{"formula": "Ge4H", "case": "sheet, with Br for the outermost H", "xc": "GGA-PBEsol", "electron affinity [eV]": 5.23}
{"formula": "CsGeBr₂Cl(0 1 0) surface", "sg": "No. 8", "case": "12.0 Å film", "xc": "HSE06@PBE", "electron affinity [eV]": 2.80}